Calculated properties

Q: What does PBEsol ΔSCF on r2SCAN+rVV10 geometries give for a surface N atom (bonded to H, and to C of the adsorbate; accepting 2 H bonds from N; 2.0 Å above the adsorbate-free surface's top heavy atom) beside reacted CO2 (turned into CHNO2 (with NH from the slab, on Ti)) on NH-terminated TiN(111) (1 ML of NH on the sites of the next N layer) (surface coverage 1.08 nm⁻²) (remark: its lab check passed, but had no case like this; an idealized termination; other products may be lower; the hole is probably overscreened in this small cell)?
A: The N 1s binding energy (referenced to the Fermi level, calibrated to one measured line) is 397.68 eV and the N 1s binding energy shift relative to the substrate peak is 0.24 eV.

Q: What does PBEsol ΔSCF on r2SCAN+rVV10 geometries give for a Mo atom (in Cl2MoO2; bonded to 2 O and 2 Cl, and to 2 F of the surface) of reacted MoO2Cl2 (turned into Cl2FMoO2 (with F from the slab, on F and Ga)) on GaN(10-10), with one F on each top Ga and one H on each top N (surface coverage 1.01 nm⁻²) (remark: its lab check passed, but had no case like this; its calibration, in a metal, may not carry over; other products may be lower; less sure, as electrons probably drifted into a level that the hole pulls down; functionals disagree widely; less sure for a transition metal in a compound)?
A: The Mo 3d5/2 core-level binding energy (CLBE, from the surface's pre-adsorption vacuum level, aligned to one measured peak) is 238.42 eV.

Q: What does PBEsol on r2SCAN geometries give for substitutional sodium on an tantalum site in a-Ir45Ta55 (site-averaged) (remark: not checked against measurements; a learned potential made the glass; only 2 sites gave a value)?
A: The substitutional defect formation energy (bulk Na and bulk Ta reservoirs) is 3.24 eV.

Task: estimate the r2SCAN+rVV10 result for a B atom (bonded to 3 Cl, and to O of the surface) of intact adsorbed BCl3 on Si0.5Ge0.5(100) with every Si–Ge dimer saturated by OH (on Si) and H (on Ge), adjacent dimers in a row oppositely oriented (surface coverage 0.82 nm⁻²) (remark: one random arrangement of the alloy).
Answer: min. B-Cl bond distance 1.81 Å, longest B-Cl bond distance 1.86 Å, adsorbate–surface B–O bond length 1.54 Å and vertical position with respect to the top non-H surface atom prior to adsorption 0.8 Å

Q: What does RPBE ΔSCF on r2SCAN+rVV10 geometries give for an F atom (bonded to Ta; F-Ta 1.87 Å) of intact adsorbed TaF5 on clean Ru(0001) surface (surface coverage 0.99 nm⁻²) (remark: not checked against measurements)?
A: The ΔEB(F 1s) + Φ(adsorbate-free surface), relative to the average over 5 F bonded to Ta in gaseous TaF5 is -3.68 eV.

Q: What does optB86b-vdW on r2SCAN geometries give for Ru vacancy migration in Ru2Al3 (I4/mmm) (self-diffusion, element-rich limits from the pure elements or the onset of spontaneous vacancy formation, other compounds neglected) (remark: the same calculation in r2SCAN missed its lab check; diffusion in real samples may be far faster)?
A: The Ea for diffusion, equilibrium cv, Ru-rich is 5.35 eV and the Ea for diffusion, equilibrium cv, Al-rich is 3.67 eV.

Task: estimate the rev-vdW-DF2 result for the cyclo[C(C)CHCHCHCH] surface species on rhodium (100).
Answer: adsorbate net charge from Bader charge analysis -0.52 e, change in work function due to adsorption of one adsorbate per 1.16 nm² -0.63 eV and wavenumber of the stiffest harmonic adsorbate mode 3070 1/cm

Task: estimate the r²SCAN result for a free-standing 4.02 nm thick (0001) film of Re (P63/mmc) (18 atomic layers, 300 K, current along [11-20], by projection on atomic spheres) (remark: a lower magnetic state may have been missed).
Answer: relative contribution of atomic layer 7 from the top to the ballistic conductance 5.7 %, relative contribution of atomic layer 8 from the top to the ballistic conductance 5.5 % and relative contribution of atomic layer 9 from the top to the ballistic conductance 5.6 %